Simulation summary

| Crystal | Functional | r(B-C), leaving ligand, reactant geometry [Å] | Σ(Wiberg-Mayer bond orders) to the leaving ligand | Relaxed force constant of the cleaved bond, before cleavage [N/m] | sum of Bader atomic charges over the leaving ligand in the reactant [e] | non-ZPE-corrected dissociation energy to fragments in their unrelaxed geometries [kJ mol⁻¹] |
|---|---|---|---|---|---|---|
| the gas-phase reaction B(CH2Ph)Cl2 → BCl2 + CH2Ph | PBE0-D3(BJ) | 1.563 | 0.98 | 372 | -0.60 | 446 |